Computed values

Within HSE06 on r2SCAN geometries, an O atom (bonded to 2 In and 1 Zn; to 3 In and 1 Zn without the defect; 3.78 Å from the defect) at an O vacancy holding two H (charge +2; as one H on metal and a hydroxyl; the missing O was bonded to 2 In, 1 Ga and 1 Zn; nearest metals Ga at 1.9 Å, Zn at 2.1 Å, In at 2.3 Å, In at 2.5 Å and Zn at 3.3 Å) in non-crystalline InGaZnO4 formed by cooling at 3 kelvin per picosecond (remark: such values missed their lab check; a learned potential made the glass) is found to have a nuclear quadrupole coupling constant C_Q of ¹⁷O of 5.28 MHz.
Within HSE06 on r2SCAN geometries, an O atom (bonded to 3 In; 3.01 Å from the defect) at an O vacancy holding two H (charge +2; as one H on metal and a hydroxyl; the missing O was bonded to 3 In and 1 Ga; nearest metals Ga at 1.7 Å, In at 2.3 Å, In at 2.6 Å, In at 2.9 Å and In at 3.3 Å) in a-InGaZnO (In:Ga:Zn = 3:1:1) (remark: such values missed their lab check; a learned potential made the glass) is found to have a nuclear quadrupole coupling constant C_Q of ¹⁷O of 4.80 MHz.
Within r2SCAN with HSE06 band edges, a substitutional vanadium impurity at the hafnium site in monoclinic HfO2 (remark: such peaks were too low in GaN; this method missed its lab check on levels) is found to have a photoluminescence peak energy for radiative recombination of a conduction-band electron with the defect in charge state 0 of 1.97 eV.
the gas-phase dissociative electron attachment e⁻ + InMe(nPr) → InMe + nPr⁻ was studied in r2SCAN-D4//ωB97X-D3(BJ) (remark: not checked against measurements), where its minimum energy thermochemically required for the reaction at 0 K equals 1.10 eV.